DFT results

formula & symmetry & theory & remark & result \\
\hline
K2AlH5 & P4/mmm & GGA-PBEsol & - & ΔHf -0.26 eV/atom \\
B7N6As & R3m & PET-OMat-S (machine-learned potential) & doubtful: the cell is unstable against strain in DFT & bulk modulus K 139 GPa \\